{"compound": "F/Ru(10-10) (single adatom)", "method": "DFT-PBEsol", "shortest interatomic distance to Ru at the equilibrium adsorption site (lowest in energy) [angstrom]": 2.10, "Δz from the clean surface's topmost atom, at the most stable binding site [angstrom]": 1.70, "Bader partial charge at the energetically preferred site [e]": -0.62, "absolute Hirshfeld spin moment of the adatom at its most stable site [μB]": 0.00}
{"compound": "Au/RuO2(110) (single adatom, bare surface)", "method": "rev-vdW-DF2", "distance to the closest Ru atom at the transition state for the easiest surface hop [angstrom]": 2.66, "elevation above the unadsorbed surface's outermost atom at the activated state of the easiest hop [angstrom]": 1.15, "net atomic charge from Bader analysis at the saddle of the easiest hop [e]": -0.17, "Hirshfeld spin moment (absolute value) of the diffusing adatom at the top of the lowest hopping barrier [μB]": 0.01}